an O vacancy with added NH near the interface of monoclinic HfO2(001) on amorphous SiO2, 0.7 Å into the monoclinic HfO2 from interface 1 by r2SCAN (remark: one site in one model; not checked against measurements) → passivation reaction energy (negative if exothermic) exchanging atoms with N2 molecules and H2 molecules (Fermi level at mid-gap of monoclinic HfO2) -0.46 eV, passivation reaction energy (negative if exothermic) from NH3, releasing H2 (Fermi level at mid-gap of monoclinic HfO2) 0.53 eV
regular Si-Si bond with added NH near the interface of SiO2 on Si0.5Ge0.5(001) strained to Si, 1.6 Å deep in Si₀.₅Ge₀.₅, measured from interface 1 by HISS (remark: one site in one model; a lower structure may be missing; not checked against measurements) → passivation reaction energy (negative if exothermic) exchanging atoms with N2 molecules and H2 molecules (Fermi level at mid-gap of Si0.5Ge0.5) -1.45 eV, passivation reaction energy (negative if exothermic) from NH3, releasing H2 (Fermi level at mid-gap of Si0.5Ge0.5) -0.23 eV
a Si dangling bond (backed by three C) with added NH2 near the interface of Al2O3 on 4H-SiC(0001), 0.9 Å into the 4H-SiC from interface 1, the Si face, (0001), of 4H-SiC against Al2O3 by HISS (remark: one site in one model; the site was built around H, so may be tight; a lower structure may be missing; the passivant also bonds to other atoms; its depth differs with its charge; not checked against measurements) → passivation reaction energy (negative if exothermic) exchanging atoms with N2 molecules and H2 molecules (Fermi level at mid-gap of 4H-SiC) -2.39 eV, passivation reaction energy (negative if exothermic) from NH3, releasing 1/2 H2 (Fermi level at mid-gap of 4H-SiC) -1.17 eV
Si dangling bond (backed by three O) with added NH2 near the interface of nitrided SiO2 on Si(001), in the amorphous SiO₂, 5.9 Å away from interface 1 by r2SCAN (remark: one site in one model; the site was built around H, so may be tight; a lower structure may be missing; not checked against measurements) → passivation reaction energy (negative if exothermic) exchanging atoms with N2 molecules and H2 molecules (Fermi level at mid-gap of Si) -2.70 eV, passivation reaction energy (negative if exothermic) from NH3, releasing 1/2 H2 (Fermi level at mid-gap of Si) -1.71 eV
a Ga dangling bond (backed by three N) with added NH2 near the interface of Si3N4 on the polar faces of GaN, 0.6 Å into the GaN from interface 1, the Ga face, (0001), of GaN against Si3N4 by HSE06 (remark: one site in one model; the site was built around H, so may be tight; a lower structure may be missing; the passivant also bonds to other atoms; its depth differs with its charge; not checked against measurements) → passivation reaction energy (negative if exothermic) exchanging atoms with N2 molecules and H2 molecules (Fermi level at mid-gap of GaN) -2.01 eV, passivation reaction energy (negative if exothermic) from NH3, releasing 1/2 H2 (Fermi level at mid-gap of GaN) -0.90 eV
V_O with NH added near the interface of o-Hf₀.₅Zr₀.₅O₂(100) on a-SiO₂, within orthorhombic-phase Hf₀.₅Zr₀.₅O₂ at a distance of 0.3 Å from interface 1 by r2SCAN (remark: one site in one model; not checked against measurements) → passivation reaction energy (negative if exothermic) exchanging atoms with N2 molecules and H2 molecules (Fermi level at mid-gap of orthorhombic Hf0.5Zr0.5O2) -1.28 eV, passivation reaction energy (negative if exothermic) from NH3, releasing H2 (Fermi level at mid-gap of orthorhombic Hf0.5Zr0.5O2) -0.29 eV
regular As-As bond with added NH near the interface of Al2O3 on As-terminated GaAs(001), 1.0 Å into the GaAs from its upper (001) interface with Al₂O₃, arsenic-terminated (interface 1) by HSE06 (remark: one site in one model; a lower structure may be missing; the passivant doesn't stay bonded at the defect; includes a wider rearrangement of the stack; not checked against measurements) → passivation reaction energy (negative if exothermic) exchanging atoms with N2 molecules and H2 molecules (Fermi level at mid-gap of GaAs) -1.01 eV, passivation reaction energy (negative if exothermic) from NH3, releasing H2 (Fermi level at mid-gap of GaAs) 0.11 eV